{"compound": "Ga(C2H6O2)(H2O)4³⁺ (aq)", "system": "octahedral, singlet, ligand bound by 2 alcohol OH, protonated at coordinated alcohol O ×2; ligand, in any protonation state: ethylene glycol", "method": "B3LYP-D4/C-PCM with no outer waters", "shortest bond length from Ga to the ligand's alcohol OH [Å]": 2.008, "longest bond length from Ga to the ligand's alcohol OH [Å]": 2.020, "shortest bond length from Ga to water [Å]": 1.981, "longest bond length from Ga to water [Å]": 2.000}